Calculated properties

1. Ir(111) slab with a p(2×2) array of O adatoms in threefold fcc positions (¼ monolayer), surface Ir atom (bonded to 9 Ir, and to Si of the adsorbate; 1.2 Å below the adsorbate-free surface's top heavy atom) beside reacted SiHCl3 (split into Cl2Si (on Ir and O), H (on O) and Cl (on Ir)), coverage 0.98 per nm²: r2SCAN on r2SCAN+rVV10 geometries (remark: other products may be lower) atoms-in-molecules (AIM) charge on Ir in the ground state -0.56 e, net Bader charge of the core-ionized iridium atom, core-hole charge included -0.68 e